Simulation summary

compound  space group  method  formation energy per atom [eV/atom]
HfZr3Ga4Sb4  I4mm  r²SCAN  -0.5